Computed values

When the reaction CH2C(O)CHCHCHC* → CH2C(O)CCHCHC* + H* on Pt(111) is calculated with r²SCAN+rVV10//rev-vdW-DF2 (remark: the same calculation in rev-vdW-DF2 missed its lab check), the intrinsic activation energy of the surface step, from the adsorbed reactant is 1.04 eV.